Simulation summary

r²SCAN gives orthorhombic V2MoCr [Imm2] a mean Cr spin magnetic moment including the spin polarization it induces of 1.12 μ_B.

r²SCAN gives tetragonal Rh3PdPt4 [I4/mmm] a mean Pd spin magnetic moment including the spin polarization it induces of 0.32 μ_B and a mean Pt spin magnetic moment including the spin polarization it induces of 0.37 μ_B.

r²SCAN gives tetragonal Sc2FeCu [P4/mmm] a mean Fe spin magnetic moment including the spin polarization it induces of 1.26 μ_B.

r²SCAN gives Hf3MnFe2 [P4/mmm] a mean Mn spin magnetic moment including the spin polarization it induces of 1.81 μ_B and a mean Fe spin magnetic moment including the spin polarization it induces of 1.14 μ_B.

r²SCAN gives tetragonal Sr2TiPd4Sb3 [P-4m2] a mean Ti spin magnetic moment including the spin polarization it induces of 1.29 μ_B.

r²SCAN gives RhPt2 [I4/mmm] a mean Rh spin magnetic moment including the spin polarization it induces of 1.11 μ_B and a mean Pt spin magnetic moment including the spin polarization it induces of 0.40 μ_B.

r²SCAN gives YScRu4 [F-43m] a mean Ru spin magnetic moment including the spin polarization it induces of 0.16 μ_B.

r²SCAN predicts that CrV4S8 [P63/mmc] has a mean Cr spin magnetic moment including the spin polarization it induces of 2.82 μ_B.